Simulation summary

Crystal & Space group & Theory & Ge–neighbour distance averaged over the 9 closest atoms [Å] \\
\hline
Zr2Ru3NiSi2Ge & Amm2 & DFT (r2SCAN) & 2.603 \\